In2Ge in P21/m by r2SCAN => density 6.59 g/cc, cohesive energy per atom 2.87 eV/atom, density of states at the Fermi level 0.33 per eV per atom
La2Zn2BN3 in Cmcm by r2SCAN => density 6.47 g/cc, energy relative to the most stable decomposition products 142 meV atom⁻¹, cohesive energy per atom 4.97 eV/atom, density of states at the Fermi level 0.09 per eV per atom
lanthanum monofluoride in P321 by r2SCAN+rVV10 => density 6.21 g/cc, energy relative to the most stable decomposition products 35 meV atom⁻¹, cohesive energy per atom 5.56 eV/atom, density of states at the Fermi level 0.39 per eV per atom
ZnIn2As2Te in Imm2 by r2SCAN => density 5.55 g/cc, energy relative to the most stable decomposition products 12 meV atom⁻¹
La3Co4Ge4 in I4/mmm by r2SCAN => density 7.36 g/cc, energy relative to the most stable decomposition products 37 meV atom⁻¹, cohesive energy per atom 4.75 eV/atom, density of states at the Fermi level 0.51 per eV per atom
molybdenum(IV) oxide in P63/mmc by r2SCAN+rVV10 => density 6.32 g/cc, energy relative to the most stable decomposition products 85 meV atom⁻¹, cohesive energy per atom 5.97 eV/atom; vs measured: MoO2 (P21/c): density 6.47 g/cm³ (given as specific gravity); MoO2 (monoclinic, P21/c): cohesive energy 5.9898 eV per atom (0 K)
TiSn2O4 in C2/m by r2SCAN+rVV10 => density 5.41 g/cc, cohesive energy per atom 5.50 eV/atom
Nb3Ge5 in C2 by r2SCAN => density 8.17 g/cc, energy relative to the most stable decomposition products 50 meV atom⁻¹, cohesive energy per atom 5.15 eV/atom, density of states at the Fermi level 0.47 per eV per atom
Sn2VO6 in Pbcn by r2SCAN+U+rVV10 => density 6.41 g/cc, energy relative to the most stable decomposition products 38 meV atom⁻¹
MoMn3AlAs4 in Ama2 by r2SCAN+rVV10 => density 6.03 g/cc, energy relative to the most stable decomposition products 338 meV atom⁻¹, cohesive energy per atom 3.71 eV/atom, density of states at the Fermi level 0.48 per eV per atom
WN2 in P63/mmc, no spin by r2SCAN => density 12.33 g/cc, cohesive energy per atom 6.21 eV/atom; vs measured: WN2 (hexagonal): density 7700 kg/m³
Al2Si2O5(OH)4 in Cc by r2SCAN+rVV10 => density 2.66 g/cc, energy relative to the most stable decomposition products 9 meV atom⁻¹, cohesive energy per atom 5.53 eV/atom; vs measured: density 2.6 g/cm³ (dickite, 298 K, X-ray)
SrTi3O4 in Ama2 by r2SCAN+U => density 4.70 g/cc, energy relative to the most stable decomposition products 99 meV atom⁻¹
YPtCrO5 in P21/c by r2SCAN+U => density 7.62 g/cc, energy relative to the most stable decomposition products 186 meV atom⁻¹
BaV3NS4 in Cm by r2SCAN => density 4.15 g/cc, energy relative to the most stable decomposition products 204 meV atom⁻¹, cohesive energy per atom 4.98 eV/atom, density of states at the Fermi level 0.13 per eV per atom
NbNSe in R-3m by r2SCAN+rVV10 => density 6.21 g/cc, energy relative to the most stable decomposition products -59 meV atom⁻¹, cohesive energy per atom 5.85 eV/atom
SrTcO3 in Pnma by r2SCAN => density 6.27 g/cc, energy relative to the most stable decomposition products -61 meV atom⁻¹, cohesive energy per atom 5.74 eV/atom
ordered NiSb0.25As0.75 in P-3m1 by PBEsol => density 8.23 g/cc, energy relative to the most stable decomposition products 34 meV atom⁻¹, density of states at the Fermi level 0.61 per eV per atom
RbTlFeCrVO5(PO4) in C2/m by r2SCAN+U => density 4.46 g/cc
Ca8As5S in I-4 by r2SCAN+rVV10 => density 3.50 g/cc, energy relative to the most stable decomposition products 28 meV atom⁻¹, cohesive energy per atom 4.09 eV/atom, density of states at the Fermi level 0.47 per eV per atom
ScFeC2 in P63/mmc by PBEsol => density 5.21 g/cc, energy relative to the most stable decomposition products 85 meV atom⁻¹, density of states at the Fermi level 0.55 per eV per atom
CaMn2F6 in P-3m1 by r2SCAN+U => density 4.01 g/cc, energy relative to the most stable decomposition products 27 meV atom⁻¹
Co3Cu5 in P4/mmm by PBEsol => density 9.35 g/cc, energy relative to the most stable decomposition products 55 meV atom⁻¹, density of states at the Fermi level 0.81 per eV per atom
Sm2Pt9Al14 in I4/mmm by PBEsol => density 9.21 g/cc, energy relative to the most stable decomposition products 63 meV atom⁻¹, density of states at the Fermi level 0.49 per eV per atom
NaTlRhMo2O3(PO4)3 in Pmn21 by r2SCAN+U => density 4.69 g/cc, energy relative to the most stable decomposition products 41 meV atom⁻¹
CaPd5C3 in P3 by r2SCAN => density 7.97 g/cc, energy relative to the most stable decomposition products 67 meV atom⁻¹, cohesive energy per atom 5.23 eV/atom, density of states at the Fermi level 0.76 per eV per atom
tellurium(VI) oxide in C2/c by r2SCAN => density 5.28 g/cc, energy relative to the most stable decomposition products 256 meV atom⁻¹, cohesive energy per atom 3.37 eV/atom; vs measured: TeO3 (α): density 5.07 g/cm³
La2AlCr2N5 in Cmcm by r2SCAN => density 6.12 g/cc, energy relative to the most stable decomposition products 170 meV atom⁻¹, cohesive energy per atom 5.36 eV/atom, density of states at the Fermi level 0.32 per eV per atom
Zn3InBi3 in P-62m by r2SCAN+rVV10 => density 9.35 g/cc, energy relative to the most stable decomposition products 210 meV atom⁻¹, cohesive energy per atom 1.99 eV/atom, density of states at the Fermi level 0.40 per eV per atom
Mg2Co2H in P4/mmm by r2SCAN => density 4.60 g/cc, energy relative to the most stable decomposition products 180 meV atom⁻¹, cohesive energy per atom 2.96 eV/atom, density of states at the Fermi level 0.18 per eV per atom
MoAu5P4 in P-1 by r2SCAN+rVV10 => density 11.71 g/cc, energy relative to the most stable decomposition products 66 meV atom⁻¹, cohesive energy per atom 4.08 eV/atom, density of states at the Fermi level 0.23 per eV per atom
RhSnSb in Cmce, spin-paired calculation by r2SCAN+rVV10 => density 9.16 g/cc, cohesive energy per atom 4.37 eV/atom, density of states at the Fermi level 0.55 per eV per atom